First-principles data

Calculations on randomly placed S atoms on Si sites in TiSi2 (titanium disilicide) in Fddd (6.2 defects per 100 lattice sites, i.e. 9% of the Si sublattice) with DFT-PBEsol yield a typical nearest-neighbour S–S separation of 3.15 Å, a typical interatomic distance from sulfur to the closest titanium atom of 2.46 Å, a typical interatomic distance from sulfur to the closest silicon atom of 2.56 Å, a typical nearest-neighbour Ti–Ti separation of 3.11 Å, a typical interatomic distance from titanium to the closest silicon atom of 2.52 Å and a typical nearest-neighbour Si–Si separation of 2.48 Å. With DFT-PBEsol, we obtain for randomly placed S atoms on Ir sites in Ir (iridium) in Fm-3m (5.8 for every 100 atomic sites of the perfect crystal) (remark: not fully relaxed) a typical nearest-neighbour S–S separation of 3.44 Å, a typical interatomic distance from sulfur to the closest iridium atom of 2.33 Å and a typical nearest-neighbour Ir–Ir separation of 2.68 Å.